Computed values

Task: estimate the r²SCAN+D3(BJ) result for 1T-GeS$_{2}$ in No. 164 (remark: doubtful).
Answer: total energy with respect to the P3121 structure 29.23 meV/atom

Q: What does DFT (r2SCAN) give for ZrO$_{2}$ in No. 12?
A: The total energy with respect to the P3121 structure is -311.7 meV/atom.

Task: estimate the DFT (r2SCAN) result for β-B$_{2}$O$_{3}$.
Answer: total energy with respect to the P3121 structure 6.06 meV/atom

Task: estimate the rev-vdW-DF2 result for alpha-quartz SiO$_{2}$ in No. 154.
Answer: total energy with respect to the P3121 structure 0.00 meV/atom